At the hybrid DFT (HSE06) level, MgCd₃STe₃ (R3m, rhombohedral) shows a calculated bandgap energy of 1.34 eV.